Computed values

With rev-vdW-DF2, we obtain for MoO2Cl2 adsorbed on W(110), with half a layer of O in threefold hollows (2×1) (coverage 0.88 per nm², intact) (remark: partly dissociated, with a bond stretched by over 18%; at best metastable, as a reacted form is lower in r2SCAN+rVV10) a d_min(Mo_ads-W_surf) of 2.67 Å.